DFT results

formula	space group	functional	per-atom electron population of the occupied P(3p) states	DOS-weighted average of E − E_VBM over occupied P 3p states [eV]
Ca2ZnAsP	Cmc2_1	r2SCAN meta-GGA	4.9	-2.17